Calculated properties

According to r2SCAN+rVV10, Cs4HI2Br (space group P2/m) has a ⟨V$_{Bader}$⟩(Cs) of 42.8 Å^3, a ⟨V$_{Bader}$⟩(H) of 27.8 Å^3, a ⟨V$_{Bader}$⟩(I) of 62.7 Å^3 and a ⟨V$_{Bader}$⟩(Br) of 47.2 Å^3.
At the DFT-r2SCAN level, CoRh$_{2}$Ir (space group I4/mmm, #139) shows a ⟨V$_{Bader}$⟩(Co) of 9.8 Å^3, a ⟨V$_{Bader}$⟩(Rh) of 13.7 Å^3 and a ⟨V$_{Bader}$⟩(Ir) of 15.8 Å^3.
At the DFT-r2SCAN level, CaMnAgP (space group P4/nmm) shows a ⟨V$_{Bader}$⟩(Ca) of 14.4 Å^3, a ⟨V$_{Bader}$⟩(Mn) of 12.3 Å^3, a ⟨V$_{Bader}$⟩(Ag) of 26.2 Å^3 and a ⟨V$_{Bader}$⟩(P) of 27.1 Å^3.
At the DFT-r2SCAN level, SmCu2In (space group Fm-3m) shows a ⟨V$_{Bader}$⟩(Sm) of 17.8 Å^3, a ⟨V$_{Bader}$⟩(Cu) of 17.3 Å^3 and a ⟨V$_{Bader}$⟩(In) of 21.8 Å^3.
At the DFT-r2SCAN level, Ti$_{4}$CoNi (space group F$\bar{4}$3m, #216) shows a ⟨V$_{Bader}$⟩(Ti) of 12.2 Å^3, a ⟨V$_{Bader}$⟩(Co) of 20.0 Å^3 and a ⟨V$_{Bader}$⟩(Ni) of 18.9 Å^3.
According to DFT-r2SCAN, CrAl$_{10}$ (space group Fd$\bar{3}$m, #227) has a ⟨V$_{Bader}$⟩(Cr) of 20.0 Å^3 and a ⟨V$_{Bader}$⟩(Al) of 16.1 Å^3.
According to DFT-r2SCAN, Ti2NiN (space group Cmcm) has a ⟨V$_{Bader}$⟩(Ti) of 9.6 Å^3, a ⟨V$_{Bader}$⟩(Ni) of 16.1 Å^3 and a ⟨V$_{Bader}$⟩(N) of 11.1 Å^3.
At the DFT-r2SCAN level, Sr2AuZn (space group P21/m) shows a ⟨V$_{Bader}$⟩(Sr) of 23.2 Å^3, a ⟨V$_{Bader}$⟩(Au) of 41.4 Å^3 and a ⟨V$_{Bader}$⟩(Zn) of 33.4 Å^3.